Calculated properties

When Cu3RuF7 (Cm, monoclinic) is calculated with SevenNet-l3i5 (machine-learned potential), the volume is 12.9 Å³ per atom.